When SnCdCs₂Te₄ (space group I4̄2m) is calculated with r²SCAN, the effective mass of electrons is 0.42 m₀.
We ran GGA-PBEsol on VRbN₂ (space group I4̄2d) and found that its effective mass of electrons is 0.35 m₀.